Simulation summary

Q: What does PBEsol give for orthorhombic BrCa₃ClIP in Pmmm, no. 47 (remark: doubtful: the cell and its end members may not have kept one structure)?
A: The energy of mixing from Ca3PClBr2 and Ca3PClI2 in the P4/mmm structure is 4.178 meV/atom.